formula & space group & functional & mean κ_lat (T = 300 K) [W/m·K] & 300 K lattice thermal conductivity (LTC) transverse to the c axis [W/m·K] & c-axis κ_lat at 300 K [W/m·K] & κl,avg (300 K, no isotope scattering) [W/m·K] \\
\hline
rhombohedral KYTe₂ & R3m, No. 160 & PET-OMAD-S (machine-learned potential) & 2.208 & 2.658 & 1.308 & 2.233 \\